With r²SCAN+rVV10, we obtain for the reaction Si-N + CH3OH → Si-OCH3 + H-N of one molecule with one Si-N bond in vitreous Si₂N₂O (at one 1.69 Å bond picked as typical, with the attacked Si bonded to 1 O and 3 N, and the leaving N to 3 Si at angles of 90° and 156° to the bond, at the transition state) (remark: a learned potential made the glass; the attacked bond doesn't fully break) a Bader effective charge of the Si being attacked of 3.14 e, an atoms-in-molecules (AIM) net charge of the leaving nitrogen of -2.18 e, a Bader charge of the oxygen from the molecule of -1.28 e and a Bader effective charge of the H atom that undergoes transfer of 0.53 e.